Task: estimate the r2SCAN+rVV10 result for TaNb3Te8 (P-6m2, hexagonal).
Answer: atomic volume 27.5 Å3/atom

Task: estimate the r2SCAN result for VWC (P3m1, trigonal).
Answer: atomic volume 11.6 Å3/atom

Task: estimate the r2SCAN result for KCuMnSe3 (P2_1/m, monoclinic).
Answer: atomic volume 23.3 Å3/atom

Task: estimate the r2SCAN result for YZrCo2 (Amm2).
Answer: atomic volume 18.7 Å3/atom

Q: What does r2SCAN give for Y2Zn3Si (Pmc21)?
A: The atomic volume is 19.5 Å3/atom.

Task: estimate the r2SCAN result for SrRh4B4 (P4_2/n, tetragonal).
Answer: atomic volume 12.7 Å3/atom

Task: estimate the r2SCAN+rVV10 result for K2MgCdAs2 (P-4m2, tetragonal).
Answer: atomic volume 26.6 Å3/atom

Q: What does r2SCAN give for Pd3Se8 (R-3, rhombohedral)?
A: The atomic volume is 21.5 Å3/atom.

Task: estimate the r2SCAN result for HfNb2Co9 (R-3m).
Answer: atomic volume 12.8 Å3/atom

Task: estimate the r2SCAN result for BiCu2AlS4 (I-42m, tetragonal).
Answer: atomic volume 21.0 Å3/atom

Q: What does r2SCAN give for Fe2Rh5ZnB2 (P4/mbm, tetragonal)?
A: The atomic volume is 12.2 Å3/atom.

Task: estimate the r2SCAN result for Hf4V2C3S3 (C2/c).
Answer: atomic volume 13.9 Å3/atom